Relaxed structures from a DFT study of SiH2I2 adsorbed on Si-terminated tetragonal WSi2(112) precovered with 4.0 N(CH3)2 per nm²

They can include metastable forms and reference structures, such as a clean host or a free molecule. Learned potentials proposed many of the starting structures, and made any amorphous part.

A slab (C10H32I2N5Si61W24), relaxed in rev-vdW-DF2 with the first 48 atoms held:
134
Lattice="12.8777 0 0 -3.2607 9.6582 0 0 0 27.5" pbc="T T F"
Si 3.079 3.092 6
Si 9.518 3.092 6
Si -0.154 6.311 6
Si 6.285 6.311 6
Si 3.051 9.531 6
Si 9.49 9.531 6
Si 5.51 2.3 6.67
Si 11.949 2.3 6.67
Si 2.276 5.519 6.67
Si 8.715 5.519 6.67
Si -0.957 8.739 6.67
Si 5.482 8.739 6.67
W 1.479 1.485 7.322
W 7.918 1.485 7.322
W 4.685 4.705 7.322
W 11.124 4.705 7.322
W 1.451 7.924 7.322
W 7.89 7.924 7.322
Si 3.887 0.671 7.973
Si 10.326 0.671 7.973
Si 0.654 3.89 7.973
Si 7.093 3.89 7.973
Si 3.86 7.109 7.973
Si 10.299 7.109 7.973
Si 3.085 3.098 8.643
Si 9.524 3.098 8.643
Si -0.148 6.317 8.643
Si 6.29 6.317 8.643
Si 3.057 9.537 8.643
Si 9.496 9.537 8.643
W 5.493 2.283 9.294
W 11.932 2.283 9.294
W 2.26 5.503 9.294
W 8.699 5.503 9.294
W -0.973 8.722 9.294
W 5.465 8.722 9.294
Si 1.462 1.468 9.946
Si 7.901 1.468 9.946
Si 4.668 4.688 9.946
Si 11.107 4.688 9.946
Si 1.435 7.907 9.946
Si 7.874 7.907 9.946
Si 3.893 0.676 10.616
Si 10.332 0.676 10.616
Si 0.66 3.896 10.616
Si 7.099 3.896 10.616
Si 3.866 7.115 10.616
Si 10.304 7.115 10.616
W -0.154 6.318 11.245
W 9.492 9.536 11.247
W 3.082 3.094 11.266
W 9.515 3.099 11.257
W 6.293 6.311 11.273
W 3.055 9.538 11.264
Si 5.51 2.301 11.872
Si 11.955 2.304 11.877
Si 2.277 5.522 11.88
Si 8.718 5.515 11.877
Si -0.953 8.736 11.88
Si 5.473 8.749 11.888
Si 1.447 1.466 12.79
Si 7.903 1.458 12.78
Si 4.651 4.69 12.779
Si 11.087 4.672 12.792
Si 1.414 7.903 12.814
Si 7.87 7.905 12.755
W 10.358 0.699 13.142
W 3.875 7.12 13.142
W 3.902 0.695 13.168
W 0.673 3.921 13.152
W 7.124 3.922 13.183
W 10.313 7.135 13.151
Si -0.23 6.296 13.832
Si 9.424 9.506 13.843
Si 9.494 3.046 13.863
Si 3.022 3.093 13.884
Si 6.251 6.291 13.873
Si 3.046 9.472 13.871
Si 5.515 2.353 14.333
Si 12 2.409 14.511
Si 8.803 5.578 14.506
Si 2.189 5.707 14.503
Si 5.69 8.672 14.52
Si -1.06 8.955 14.52
N 12.022 2.268 16.242
N 8.848 5.36 16.238
H 7.76 0.843 16.301
H 10.189 1.267 16.325
N 2.023 5.937 16.252
H 10.85 5.985 16.339
N 5.653 8.734 16.27
N -1.135 9.042 16.257
H 3.975 0.381 16.399
H 1.029 3.174 16.439
H 6.916 4.54 16.429
H 0.076 5.128 16.389
H 3.802 7.071 16.366
H 9.86 8.102 16.461
H 7.032 7.161 16.557
H 2.314 8.013 16.63
H 0.17 6.886 16.678
H 3.204 3.081 16.849
C 0.686 5.919 16.841
C 2.803 7.036 16.818
H 10.568 4.326 16.927
C 7.893 4.515 16.93
C 10.148 5.35 16.893
C 3.171 0.004 17.049
C 8.103 0.045 16.979
C 11.004 1.567 16.993
H 8.226 3.456 16.958
C 0.278 2.661 17.054
C 6.356 7.806 17.135
C -2.24 8.579 17.076
H 4.73 4.972 17.385
H 3.946 9.244 17.437
H 11.408 0.652 17.468
H 0.757 1.78 17.521
H 2.771 0.851 17.637
H -2.698 9.422 17.626
H 5.659 7.161 17.709
H 8.678 0.521 17.796
H 10.596 2.21 17.798
H -1.892 7.852 17.832
H 0.348 8.945 17.77
H -0.035 3.334 17.875
Si 4.011 3.774 17.882
H 0.745 5.736 17.928
H 10.063 5.726 17.929
H 2.901 6.912 17.912
H 6.974 8.355 17.872
H 7.767 4.856 17.974
I 5.701 2.167 18.701
I 2.628 4.375 19.832

A slab (C10H32I2N5Si61W24), relaxed in rev-vdW-DF2 with the first 48 atoms held:
134
Lattice="12.8777 0 0 -3.2607 9.6582 0 0 0 27.5" pbc="T T F"
Si 3.079 3.092 6
Si 9.518 3.092 6
Si -0.154 6.311 6
Si 6.285 6.311 6
Si 3.051 9.531 6
Si 9.49 9.531 6
Si 5.51 2.3 6.67
Si 11.949 2.3 6.67
Si 2.276 5.519 6.67
Si 8.715 5.519 6.67
Si -0.957 8.739 6.67
Si 5.482 8.739 6.67
W 1.479 1.485 7.322
W 7.918 1.485 7.322
W 4.685 4.705 7.322
W 11.124 4.705 7.322
W 1.451 7.924 7.322
W 7.89 7.924 7.322
Si 3.887 0.671 7.973
Si 10.326 0.671 7.973
Si 0.654 3.89 7.973
Si 7.093 3.89 7.973
Si 3.86 7.109 7.973
Si 10.299 7.109 7.973
Si 3.085 3.098 8.643
Si 9.524 3.098 8.643
Si -0.148 6.317 8.643
Si 6.29 6.317 8.643
Si 3.057 9.537 8.643
Si 9.496 9.537 8.643
W 5.493 2.283 9.294
W 11.932 2.283 9.294
W 2.26 5.503 9.294
W 8.699 5.503 9.294
W -0.973 8.722 9.294
W 5.465 8.722 9.294
Si 1.462 1.468 9.946
Si 7.901 1.468 9.946
Si 4.668 4.688 9.946
Si 11.107 4.688 9.946
Si 1.435 7.907 9.946
Si 7.874 7.907 9.946
Si 3.893 0.676 10.616
Si 10.332 0.676 10.616
Si 0.66 3.896 10.616
Si 7.099 3.896 10.616
Si 3.866 7.115 10.616
Si 10.304 7.115 10.616
W 3.086 3.095 11.245
W 9.514 3.102 11.257
W -0.152 6.315 11.259
W 6.287 6.309 11.264
W 3.055 9.538 11.261
W 9.5 9.536 11.269
Si 5.516 2.301 11.873
Si 11.942 2.312 11.889
Si 2.27 5.52 11.878
Si 8.715 5.521 11.884
Si -0.964 8.737 11.879
Si 5.492 8.739 11.87
Si 1.467 1.457 12.768
Si 7.905 1.463 12.768
Si 4.658 4.683 12.763
Si 11.094 4.666 12.816
Si 1.427 7.891 12.776
Si 7.855 7.898 12.822
W 10.346 0.691 13.124
W 3.872 7.127 13.143
W 3.917 0.693 13.155
W 0.688 3.914 13.154
W 7.123 3.925 13.189
W 10.316 7.125 13.161
Si 3.047 3.058 13.839
Si 9.514 3.03 13.875
Si -0.171 6.246 13.861
Si 6.233 6.302 13.87
Si 3.029 9.48 13.866
Si 9.471 9.476 13.879
Si 5.519 2.348 14.344
Si -0.7 2.193 14.519
Si 2.43 5.511 14.518
Si 8.792 5.578 14.535
Si -0.749 8.624 14.486
Si 5.466 8.827 14.461
H -1.288 4.323 16.172
N 2.557 5.364 16.244
N -0.676 8.694 16.239
N 5.459 8.966 16.226
H 2.346 1.132 16.283
H 7.756 1.189 16.296
N 12.095 2.279 16.265
H 7.282 3.98 16.346
N 8.693 5.543 16.27
H 1.36 3.633 16.398
H 3.778 7.08 16.444
H 9.527 1.291 16.474
H 10.024 7.157 16.501
H -0.471 6.622 16.582
H 6.36 7.107 16.639
H 12.646 0.288 16.689
C 8.635 0.68 16.725
H 7.483 8.483 16.761
C 2.831 0.329 16.858
H 3.914 0.577 16.909
C 11.572 3.484 16.886
C 6.44 8.161 16.948
C 2.042 4.242 17.007
C 7.86 4.627 17.022
C 3.447 6.206 17.023
C 9.479 6.424 17.114
C -0.211 7.583 17.052
C 12.308 1.198 17.208
H 10.525 3.343 17.22
H 0.889 7.597 17.183
H 2.869 3.594 17.364
H 4.344 5.642 17.354
H 8.469 3.98 17.685
H 7.148 5.178 17.669
H 10.209 5.851 17.72
H 2.911 9.25 17.701
H 8.53 0.667 17.824
H 11.389 0.955 17.776
H -0.703 3.766 17.769
H 8.828 6.973 17.82
H 2.425 0.341 17.886
H 0.21 1.477 17.944
H 1.495 4.601 17.9
H 2.935 6.565 17.939
H 6.246 8.221 18.033
H -0.68 7.615 18.053
I 5.554 2.446 19.128
Si 2.524 9.657 19.076
H 1.236 9.063 19.515
I 4.255 8.861 20.632

A slab (C10H32I2N5Si61W24), relaxed in rev-vdW-DF2 with the first 48 atoms held:
134
Lattice="12.8777 0 0 -3.2607 9.6582 0 0 0 27.5" pbc="T T F"
Si 3.079 3.092 6
Si 9.518 3.092 6
Si -0.154 6.311 6
Si 6.285 6.311 6
Si 3.051 9.531 6
Si 9.49 9.531 6
Si 5.51 2.3 6.67
Si 11.949 2.3 6.67
Si 2.276 5.519 6.67
Si 8.715 5.519 6.67
Si -0.957 8.739 6.67
Si 5.482 8.739 6.67
W 1.479 1.485 7.322
W 7.918 1.485 7.322
W 4.685 4.705 7.322
W 11.124 4.705 7.322
W 1.451 7.924 7.322
W 7.89 7.924 7.322
Si 3.887 0.671 7.973
Si 10.326 0.671 7.973
Si 0.654 3.89 7.973
Si 7.093 3.89 7.973
Si 3.86 7.109 7.973
Si 10.299 7.109 7.973
Si 3.085 3.098 8.643
Si 9.524 3.098 8.643
Si -0.148 6.317 8.643
Si 6.29 6.317 8.643
Si 3.057 9.537 8.643
Si 9.496 9.537 8.643
W 5.493 2.283 9.294
W 11.932 2.283 9.294
W 2.26 5.503 9.294
W 8.699 5.503 9.294
W -0.973 8.722 9.294
W 5.465 8.722 9.294
Si 1.462 1.468 9.946
Si 7.901 1.468 9.946
Si 4.668 4.688 9.946
Si 11.107 4.688 9.946
Si 1.435 7.907 9.946
Si 7.874 7.907 9.946
Si 3.893 0.676 10.616
Si 10.332 0.676 10.616
Si 0.66 3.896 10.616
Si 7.099 3.896 10.616
Si 3.866 7.115 10.616
Si 10.304 7.115 10.616
W 3.051 9.536 11.247
W 3.085 3.095 11.255
W 9.516 3.1 11.273
W -0.15 6.316 11.261
W 6.288 6.31 11.256
W 9.496 9.536 11.265
Si 5.514 2.302 11.868
Si 11.943 2.304 11.89
Si 2.284 5.509 11.88
Si 8.707 5.529 11.887
Si -0.966 8.74 11.878
Si 5.491 8.742 11.876
Si 1.46 1.458 12.772
Si 7.894 1.462 12.783
Si 4.646 4.687 12.782
Si 11.111 4.679 12.784
Si 1.428 7.902 12.755
Si 7.858 7.888 12.825
W 10.336 0.684 13.149
W 0.678 3.908 13.144
W 3.882 7.145 13.138
W 3.909 0.689 13.16
W 7.113 3.918 13.169
W 10.331 7.134 13.167
Si 3.012 9.497 13.838
Si 3.014 3.066 13.875
Si 9.524 3.052 13.878
Si -0.17 6.256 13.863
Si 6.236 6.281 13.866
Si 9.455 9.488 13.865
Si 5.512 2.365 14.333
Si -0.733 2.22 14.53
Si 8.862 5.507 14.516
Si 2.278 5.687 14.488
Si -0.811 8.707 14.508
Si 5.46 8.865 14.51
N 2.406 5.488 16.225
H 4.512 5.645 16.199
N -0.7 8.652 16.241
N 5.284 8.988 16.234
H 3.828 0.674 16.329
N 12.114 2.225 16.284
N 8.615 5.558 16.253
H 8.763 7.666 16.282
H 10.205 0.606 16.389
H 11.009 4.026 16.39
H 3.511 7.845 16.373
H 0.487 0.54 16.503
H 8.199 3.502 16.507
H 0.36 5.131 16.545
H -1.848 6.898 16.476
H 3.896 4.058 16.744
C 3.711 5.155 16.773
C 8.29 6.85 16.848
H 7.193 7.027 16.843
H 6.846 4.582 16.932
C 9.398 0.2 17.015
C 11.356 3.207 17.038
H 1.414 3.752 16.951
C 7.951 4.474 16.957
C 1.334 4.86 16.972
C 4.157 8.48 16.994
C 0.133 9.572 16.994
C -0.082 1.255 17.117
C -1.296 7.63 17.082
H 8.819 1.051 17.431
H 3.545 9.316 17.387
H 10.464 2.753 17.515
H 0.96 9.034 17.499
H -0.512 7.097 17.654
H 2.8 0.425 17.776
H 12.089 0.684 17.753
H 0.636 1.756 17.798
H -0.907 3.645 17.846
H 3.783 5.484 17.828
H -1.994 8.076 17.816
H 8.642 6.893 17.895
H 4.504 7.886 17.862
H 6.584 9.314 17.872
H 8.267 4.463 18.017
H 1.36 5.192 18.028
H 2.599 2.873 18.888
I 5.754 2.186 19.114
Si 3.502 2.544 20.019
H 3.567 3.641 21.019
I 2.619 0.544 21.134

A slab (C10H32I2N5Si61W24), relaxed in rev-vdW-DF2 with the first 48 atoms held:
134
Lattice="12.8777 0 0 -3.2607 9.6582 0 0 0 27.5" pbc="T T F"
Si 3.079 3.092 6
Si 9.518 3.092 6
Si -0.154 6.311 6
Si 6.285 6.311 6
Si 3.051 9.531 6
Si 9.49 9.531 6
Si 5.51 2.3 6.67
Si 11.949 2.3 6.67
Si 2.276 5.519 6.67
Si 8.715 5.519 6.67
Si -0.957 8.739 6.67
Si 5.482 8.739 6.67
W 1.479 1.485 7.322
W 7.918 1.485 7.322
W 4.685 4.705 7.322
W 11.124 4.705 7.322
W 1.451 7.924 7.322
W 7.89 7.924 7.322
Si 3.887 0.671 7.973
Si 10.326 0.671 7.973
Si 0.654 3.89 7.973
Si 7.093 3.89 7.973
Si 3.86 7.109 7.973
Si 10.299 7.109 7.973
Si 3.085 3.098 8.643
Si 9.524 3.098 8.643
Si -0.148 6.317 8.643
Si 6.29 6.317 8.643
Si 3.057 9.537 8.643
Si 9.496 9.537 8.643
W 5.493 2.283 9.294
W 11.932 2.283 9.294
W 2.26 5.503 9.294
W 8.699 5.503 9.294
W -0.973 8.722 9.294
W 5.465 8.722 9.294
Si 1.462 1.468 9.946
Si 7.901 1.468 9.946
Si 4.668 4.688 9.946
Si 11.107 4.688 9.946
Si 1.435 7.907 9.946
Si 7.874 7.907 9.946
Si 3.893 0.676 10.616
Si 10.332 0.676 10.616
Si 0.66 3.896 10.616
Si 7.099 3.896 10.616
Si 3.866 7.115 10.616
Si 10.304 7.115 10.616
W 3.051 9.536 11.246
W 3.085 3.095 11.255
W 9.517 3.1 11.273
W -0.15 6.316 11.262
W 6.288 6.31 11.255
W 9.497 9.535 11.265
Si 5.515 2.301 11.867
Si 11.941 2.305 11.891
Si 2.284 5.511 11.881
Si 8.707 5.529 11.89
Si -0.965 8.738 11.879
Si 5.493 8.741 11.878
Si 1.463 1.458 12.763
Si 7.894 1.464 12.78
Si 4.645 4.688 12.781
Si 11.112 4.678 12.787
Si 1.427 7.9 12.758
Si 7.857 7.888 12.827
W 10.337 0.684 13.149
W 0.68 3.908 13.145
W 3.882 7.145 13.138
W 3.909 0.69 13.16
W 7.112 3.918 13.165
W 10.332 7.132 13.17
Si 3.008 9.501 13.833
Si 9.522 3.049 13.881
Si 3.014 3.067 13.874
Si -0.169 6.255 13.866
Si 6.235 6.282 13.864
Si 9.457 9.479 13.863
Si 5.499 2.38 14.329
Si -0.691 2.188 14.524
Si 8.871 5.488 14.523
Si 2.289 5.68 14.495
Si -0.805 8.712 14.508
Si 5.434 8.892 14.514
N 2.423 5.493 16.231
H 4.518 5.757 16.212
N -0.712 8.661 16.243
N 5.256 9.027 16.238
N -0.736 2.193 16.275
N 8.588 5.539 16.262
H 8.693 7.652 16.275
H 10.237 0.564 16.39
H 3.811 0.682 16.366
H 11.096 4.028 16.35
H -1.885 6.919 16.436
H 3.43 7.97 16.387
H 0.446 0.464 16.526
H 8.219 3.476 16.539
H 0.397 5.05 16.55
H 7.097 6.992 16.725
H 3.978 4.154 16.794
H 6.793 4.514 16.801
C 3.741 5.241 16.795
C 8.194 6.833 16.815
C 7.894 4.449 16.934
C 9.422 0.185 17.023
C 11.398 3.196 17.006
H 1.512 3.737 17.015
C 1.378 4.84 16.994
C 4.102 8.587 17
C 0.124 9.563 17.016
C -0.088 1.215 17.127
C -1.32 7.628 17.059
H 3.531 9.46 17.376
H 8.888 1.053 17.462
H 10.482 2.775 17.465
H 0.957 9.013 17.497
H -0.541 7.066 17.613
H 2.798 0.396 17.816
H 12.066 0.692 17.782
H 0.657 1.704 17.788
H -0.865 3.612 17.83
H 3.788 5.597 17.84
H -2.011 8.066 17.805
H 8.46 6.898 17.885
H 4.415 7.991 17.878
H 6.595 9.264 17.862
H 8.107 4.474 18.018
H 1.381 5.208 18.037
H 10.284 5.438 18.465
Si 10.662 5.41 19.9
H -0.743 5.463 20.098
I 9.832 3.312 20.87
I 9.672 7.379 20.986
